We ran optB88-vdW//rev-vdW-DF2 on the reaction Al(CH3CH(CH2)CH3)2I* → Al(CH3CH(CH2)CH3)I* + CH3CH(CH2)CH3* on Al/Cu-terminated θ-CuAl2(101) (remark: this method puts whole depositions too far uphill) and found that its reaction energy with each species adsorbed separately is -0.21 eV.
When CHC(C)CH(O)CC* dissociation into CHC(C)CHO* and C2* on Ir(100) is calculated with rev-vdW-DF2 (remark: not checked against measurements), the reaction energy with each species adsorbed separately is -0.23 eV.
When the etch step (*Si)2SiCl2 + Cl(g) → (*Si)SiCl3 + *Si• (Cl• breaking the Si-Si back bond; once the site has reacted with 1 Cl2) on Cl-terminated Si$_{0.5}$Ge$_{0.5}$(100)-(2×1) surface with one Cl per dimer atom (site Si initially bonded to Cl (2.04 Å), Cl (2.06 Å), Si (2.33 Å) and Si (2.34 Å), 1.22 nm² cell) is calculated with r2SCAN+rVV10 (remark: not checked against measurements; includes the strain of a crowded layer; its electronic state is in doubt; one random arrangement of the alloy; without the halogen atom's spin-orbit coupling), the reaction energy from the separated reactants to the product, at the best site found is -2.51 eV.
We ran r2SCAN+rVV10//rev-vdW-DF2 on the reaction RuO(cymene)* → Ru(cymene)* + O* on Ru(10-11) (cymene: p-cymene) (remark: this method puts whole depositions too far uphill; an adsorbate's ring lies on the surface, and has nearly left its metal) and found that its reaction energy with each species adsorbed separately is -0.25 eV.
We ran RPBE//rev-vdW-DF2 on SiBr$_{2}$CH$_{3}$* → SiBrCH$_{3}$* + Br* on the Si/Ti-terminated C54-TiSi$_{2}$(131) surface (lattice parameters a < b < c) (remark: not checked against measurements) and found that its reaction energy with each species adsorbed separately is -0.43 eV.
When the reaction CO* → C* + O* on Ru/Si-terminated CsCl-type RuSi(110) precovered with 14.4 Si per nm² (A = 0.97 nm²) is calculated with rev-vdW-DF2 (remark: not checked against measurements; an adsorbed state may be short-lived; the surface itself rearranges), the reaction energy with each species adsorbed separately is -2.07 eV.
When Zr(CH$_{3}$)I$_{3}$* + H* ⟶ ZrI$_{3}$* + CH$_{4}$* on the Al-terminated (110) slab of ZrAl$_{3}$ in the D0₂₃ structure is calculated with RPBE//rev-vdW-DF2 (remark: this method puts whole depositions too far uphill), the reaction energy with each species adsorbed separately is -0.27 eV.
We ran RPBE//r2SCAN+rVV10 on the reaction Al(CH3)3(g) → Al(CH3)2* + CH3* (dissociative adsorption) at two atoms of one trimer (bare As and bare As) on clean InAs(111)B-2×2 (1.92 nm² cell) (remark: not checked against measurements; other bonds change too) and found that its reaction energy from separated reactants to product is 1.22 eV.
We ran r2SCAN+rVV10//rev-vdW-DF2 on dissociation of adsorbed SiH$_{2}$I$_{2}$ into SiH$_{2}$I* and I* on Si-terminated Mo$_{5}$Si$_{3}$(110) (remark: not checked against measurements) and found that its reaction energy with each species adsorbed separately is -0.95 eV.
When Si$_{3}$H$_{8}$(ads) → SiH$_{3}$SiH$_{2}$SiH$_{2}$(ads) + H(ads) on WSi$_{2}$(112) (tetragonal, Si termination, O precoverage 12.9 nm⁻²) (A = 1.24 nm²) is calculated with r2SCAN+rVV10//rev-vdW-DF2 (remark: not checked against measurements; the surface itself rearranges; it may split as it lands; may include a further rebuilding of the surface), the reaction energy with each species adsorbed separately is -0.45 eV.
When the reaction Hf(NH3)Cl2* → Hf(HCl)(NH2)Cl* on Hf/N-terminated HfN(100) is calculated with r2SCAN+rVV10//rev-vdW-DF2 (remark: this method puts whole depositions too far uphill), the reaction energy with each species adsorbed separately is 1.65 eV.
When the reaction Se-Se + HF → Se-F + H-Se of one molecule with one Se-Se bond in As$_{2}$Se$_{3}$ with an amorphous structure (average of 3 typical bonds) is calculated with PBE0-D3(BJ) on r2SCAN+rVV10 geometries (remark: the same calculation in r2SCAN+rVV10 missed its lab check on reaction energies; a learned potential made the glass; many such bonds gave no path; at some sites the attacked bond doesn't fully break), the ΔE$_{r}$ with respect to the isolated gas molecule and the empty glass host (exothermic if < 0) is 1.49 eV.
When dissociation of adsorbed CH$_{3}$O into CH$_{3}$* and O* on Al-terminated Ni$_{2}$Al$_{3}$(10$\bar{1}$1) is calculated with r2SCAN+rVV10//rev-vdW-DF2 (remark: not checked against measurements), the reaction energy with each species adsorbed separately is -1.68 eV.
When CHCHCCH(O)CH$_{2}$CH$_{2}$CC* → CHCHCCH(O)CH$_{2}$CHCC* + H* on Rh(100) is calculated with r2SCAN+rVV10//rev-vdW-DF2 (remark: not checked against measurements), the reaction energy with each species adsorbed separately is 0.46 eV.
When the surface reaction SiH$_{3}$Cl* → SiH$_{2}$Cl* + H* over CoSi(100) (Co/Si termination) at an acac coverage of 2.6 per nm² (1.56 nm² cell, acac: acetylacetonate) is calculated with rev-vdW-DF2 (remark: not checked against measurements), the reaction energy with each species adsorbed separately is -0.46 eV.
When the reaction B-N + HCl → B-Cl + H-N of one molecule with one B-N bond in a-BN (sp²) (one scissile bond of 1.45 Å selected for a low-lying transition state, with 3 N around the target B and 3 B around the leaving N, whose other bonds are at 112° and 115° to it) is calculated with r2SCAN on r2SCAN+rVV10 geometries (remark: the same calculation in r2SCAN+rVV10 missed its lab check on reaction energies; the glass is a bond-switching model; the molecule falls apart with next to no barrier; the attacked bond doesn't fully break), the ΔE$_{r}$ with respect to the isolated gas molecule and the empty glass host (exothermic if < 0) is -0.68 eV.
When the reaction O-H* + (O)2Ta(NMe2)3* → (O)3Ta(NMe2)2* + HNMe2 (later ligand exchange; following O-H* + Ta(NMe2)5 → O-Ta(NMe2)4* + HNMe2 and then O-H* + O-Ta(NMe2)4* → (O)2Ta(NMe2)3* + HNMe2; the grafted Ta is bonded to two O and one OH of the surface) on hydroxylated α-Al$_{2}$O$_{3}$(0001) (15.3 bridging OH nm⁻²) (simulation cell of area 1.37 nm²) is calculated with HSE06-D3(BJ)//r2SCAN+rVV10 (remark: not checked against measurements), the reaction energy ΔE with the products at infinite separation is 1.94 eV, the reaction energy, separated-product limit, at the best site found is -0.22 eV, the E$_{adsorbed}$ products − E$_{reactants}$, before desorption is 0.43 eV and the energy change on desorption of the product molecule (adsorbed → gas) is 1.52 eV.
When the elementary step AlH(CH$_{3}$)$_{2}$* → AlH(CH$_{3}$)* + CH$_{3}$* on the Al/Ir termination of IrAl(110) in the presence of 15.6 preadsorbed Ir atoms/nm² (A = 1.02 nm²) is calculated with r2SCAN+rVV10//rev-vdW-DF2 (remark: this method puts whole depositions too far uphill; a bond is so stretched that an adsorbate may be little more than its pieces; a pose with a barely broken bond is lower; an adsorbed state may be short-lived; it may split as it lands), the reaction energy with each species adsorbed separately is -0.68 eV.
When the reaction AsH2* + H* → AsH* + H2(g) (elimination from an adsorbed fragment; the group's H leaves with the other site's H) at the two atoms of one dimer (Ge-AsH2 and Ge-H) on otherwise H-terminated Ge(001)-(2×1) (surface supercell of 2.56 nm²) is calculated with r2SCAN+rVV10 (remark: not checked against measurements), the energy change of reaction to the separated products at the most favorable site identified is 0.82 eV.
When the reaction Ge-Ge + H2O → Ge-OH + H-Ge of one molecule with one Ge-Ge bond in amorphous GeSe (lowest found in a search over such bonds) is calculated with PBE0-D3(BJ) on r2SCAN+rVV10 geometries (remark: the same calculation in r2SCAN+rVV10 missed its lab check on reaction energies; a learned potential made the glass), the ΔE$_{r}$ with respect to the isolated gas molecule and the empty glass host (exothermic if < 0) is 0.24 eV.
When the reaction H* + H* → H2(g) (recombinative desorption) at facing atoms of two dimer rows (Ge-H and Sn-H) on otherwise clean Ge(001)-2×1 (2.56 nm² cell) is calculated with RPBE//r2SCAN+rVV10 (remark: not checked against measurements), the ΔE$_{rxn}$ (separated products) is -0.01 eV, the energy change of reaction up to the adsorbed products is 0.07 eV and the energy needed to release the adsorbed product into the gas phase is -0.08 eV.
When the etch step (*P)2(*PH)InCl → the surface without it + InCl(g) (InCl leaving; once the site has reacted with 1 HCl) on bare InP(110) (1.47 nm² cell) is calculated with ωB97M-V//r2SCAN+rVV10 (remark: not checked against measurements), the ΔE$_{rxn}$ (to separated products) is 3.08 eV.
When the elementary step ZrF$_{3}$* → ZrF$_{2}$* + F* on the Si-terminated ZrSi$_{2}$(021) surface, axes c < a < b is calculated with rev-vdW-DF2 (remark: this method puts whole depositions too far uphill), the reaction energy with each species adsorbed separately is 0.29 eV.
We ran r2SCAN+rVV10//rev-vdW-DF2 on Al(CH$_{3}$)F$_{2}$(a) → AlF$_{2}$(a) + CH$_{3}$(a) at the Al-terminated NiAl(100) surface (remark: this method puts whole depositions too far uphill) and found that its reaction energy with each species adsorbed separately is 0.27 eV.